Calculated properties

[SevenNet-l3i5 (machine-learned potential)] Al2C4MoTi5 [P3m1]: lowest optical-branch frequency at the BZ center (negative for an imaginary mode) = 52.63 cm-1
[PBEsol] Ba2N4TiZr [P4mm], (001) plane strained biaxially by +2.4%: calculated energy gap = 0.71 eV
[r2SCAN+rVV10] PbSe [P63mc]: calculated lowest direct band-gap energy E_dir = 0.212 eV [observed: PbSe (rocksalt, Fm-3m): smallest direct gap = 0.29 eV (300 K)]
[HSE06] ordered Cd0.5Hg0.5Te [Pmc21]: calculated energy gap = 0.70 eV